DFT results

crystal	functional	remark	result
non-crystalline Al-Y-Hf-O (cation ratio Al:Y:Hf = 57:33:10)	r²SCAN+rVV10	a learned potential made the glass	density 4.625 g/cm³; Young's modulus 137 GPa; mean coordination of the cations 5.29; mean bond length 2.040 Å; formation energy -3.50 eV/atom
non-crystalline Ta-Al-Zr-Ba-O (cation ratio Ta:Al:Zr:Ba = 59:18:18:5)	r²SCAN with HSE06's shift	a learned potential made the glass	theoretical Tauc gap 4.80 eV; refractive index at 633 nm 2.043
non-crystalline Si30.5Al7.2O43.6N18.7	r²SCAN+rVV10	a learned potential made the glass	density 2.639 g/cm³; Young's modulus 129 GPa; mean coordination of the cations 4.03; mean bond length 1.697 Å; formation energy -2.34 eV/atom
non-crystalline germanium-arsenic-selenium-sulfur (50 at.% Ge, 17 at.% As, 12 at.% Se and 21 at.% S)	DFT-r2SCAN	a learned potential made the glass	static dielectric constant 18.0
non-crystalline Zn-In-Ga-Sn-O (cation ratio Zn:In:Ga:Sn = 54:17:16:13)	r²SCAN with HSE06's shift	a learned potential made the glass	refractive index at 633 nm 2.048
non-crystalline Ge-Ta-Te-O (cation ratio Ge:Ta:Te = 39:26:35)	r²SCAN+rVV10	a learned potential made the glass	density 5.475 g/cm³; Young's modulus 60.6 GPa; mean coordination of the cations 4.50; mean bond length 1.881 Å; formation energy -1.87 eV/atom
non-crystalline ITZO (In:Zn:Sn = 54:25:21)	r²SCAN+rVV10	a learned potential made the glass	density 6.702 g/cm³; Young's modulus 116 GPa; mean coordination of the cations 5.43; mean bond length 2.113 Å; formation energy -1.74 eV/atom
non-crystalline Zr-La-Ti-Si-O (cation ratio Zr:La:Ti:Si = 53:26:12:9)	r²SCAN+rVV10	a learned potential made the glass	density 5.323 g/cm³; Young's modulus 113 GPa; mean coordination of the cations 6.43; mean bond length 2.203 Å; formation energy -3.61 eV/atom
non-crystalline Hf31.4Y5.1O49.5N14	DFT-r2SCAN	a learned potential made the glass	static dielectric constant 20.7
non-crystalline Hf-Al-Ta-O (cation ratio Hf:Al:Ta = 51:29:20)	r²SCAN+rVV10	a learned potential made the glass	density 7.511 g/cm³; Young's modulus 135 GPa; mean coordination of the cations 5.58; mean bond length 1.999 Å; formation energy -3.43 eV/atom
non-crystalline Si25.3Al9Y3.4O48.6N13.7	r²SCAN with HSE06's shift	a learned potential made the glass	theoretical Tauc gap 5.43 eV; refractive index at 633 nm 1.678
non-crystalline Si29.4Zr6.7Mg5.9O18N40	DFT-r2SCAN	a learned potential made the glass	static dielectric constant 9.96
non-crystalline Si0.375C0.278N0.347:H (28 at.% H, density 2.561 g/cm³)	r²SCAN+rVV10	a learned potential made the glass	Young's modulus 196 GPa; mean coordination 3.61; mean bond length 1.764 Å; formation energy -0.437 eV/atom; pressure 2.2 GPa
non-crystalline Al-Zr-Pb-Ta-O (cation ratio Al:Zr:Pb:Ta = 60:20:13:7)	r²SCAN with HSE06's shift	a learned potential made the glass	theoretical Tauc gap 4.59 eV; refractive index at 633 nm 1.915
amorphous In40Zn40Ga10Sn10 oxide	r²SCAN+rVV10	a learned potential made the glass	density 6.313 g/cm³; Young's modulus 111 GPa; mean coordination of the cations 5.04; mean bond length 2.068 Å; formation energy -1.73 eV/atom
non-crystalline antimony-tellurium-selenium (58 at.% Sb, 27 at.% Te and 15 at.% Se)	r²SCAN+rVV10	a learned potential made the glass	density 5.841 g/cm³; Young's modulus 23.8 GPa; mean coordination 2.74; mean bond length 2.846 Å; formation energy 0.00773 eV/atom
non-crystalline germanium-tellurium-selenium (20 at.% Ge, 36 at.% Te and 44 at.% Se)	r²SCAN with HSE06's shift	a learned potential made the glass; this method failed a lab check: Tauc gap, between like materials	theoretical Tauc gap 0.974 eV
non-crystalline Hf-Al-Sc-Y-O (cation ratio Hf:Al:Sc:Y = 40:30:17:13)	DFT-r2SCAN	a learned potential made the glass	static dielectric constant 17.4
non-crystalline B-Ca-Al-O (cation ratio B:Ca:Al = 44:30:26)	DFT-r2SCAN	a learned potential made the glass	static dielectric constant 7.52
amorphous B44Mg30Al26 oxide	r²SCAN with HSE06's shift	a learned potential made the glass	theoretical Tauc gap 6.22 eV; refractive index at 633 nm 1.574
amorphous Sn44Zn36In20 oxide	DFT-r2SCAN	a learned potential made the glass	static dielectric constant 13.3
non-crystalline La-Zr-Sc-O (cation ratio La:Zr:Sc = 56:33:11)	r²SCAN+rVV10	a learned potential made the glass	density 5.737 g/cm³; Young's modulus 98.9 GPa; mean coordination of the cations 6.44; mean bond length 2.333 Å; formation energy -3.71 eV/atom
amorphous cobalt-nickel-boron (65 at.% Co, 17 at.% Ni and 18 at.% B)	DFT-r2SCAN	a learned potential made the glass	density 8.422 g/cm³; mean coordination 12.1; mean bond length 2.406 Å; formation energy 0.0444 eV/atom
non-crystalline germanium-arsenic-antimony-selenium (29 at.% Ge, 17 at.% As, 24 at.% Sb and 30 at.% Se)	r²SCAN+rVV10	a learned potential made the glass	density 5.171 g/cm³; Young's modulus 30.8 GPa; mean coordination 3.05; mean bond length 2.573 Å; formation energy -0.0189 eV/atom
non-crystalline Si-Mg-O (cation ratio Si:Mg = 71:29)	r²SCAN with HSE06's shift	a learned potential made the glass	theoretical Tauc gap 6.35 eV; refractive index at 633 nm 1.537
amorphous cobalt-iron-phosphorus (38 at.% Co, 38 at.% Fe and 24 at.% P)	DFT-r2SCAN	a learned potential made the glass	density 7.471 g/cm³; mean coordination 12.0; mean bond length 2.519 Å; formation energy -0.164 eV/atom
non-crystalline (Ta0.87Nb0.13)2O5	r²SCAN with HSE06's shift	a learned potential made the glass	theoretical Tauc gap 4.52 eV; refractive index at 633 nm 2.131
non-crystalline Sr-doped HfO2 (11 cation % Sr)	DFT-r2SCAN	a learned potential made the glass	static dielectric constant 17.4
non-crystalline Al-Zn-Si-La-O (cation ratio Al:Zn:Si:La = 52:20:18:10)	DFT-r2SCAN	a learned potential made the glass	static dielectric constant 10.4
non-crystalline arsenic-selenium (15 at.% As and 85 at.% Se)	DFT-r2SCAN	a learned potential made the glass	static dielectric constant 9.40
non-crystalline AsSe4	DFT-r2SCAN	a learned potential made the glass	static dielectric constant 9.56
non-crystalline Ti-doped Al2O3 (22 cation % Ti)	r²SCAN+rVV10	a learned potential made the glass	density 3.347 g/cm³; Young's modulus 146 GPa; mean coordination of the cations 4.85; mean bond length 1.844 Å; formation energy -3.23 eV/atom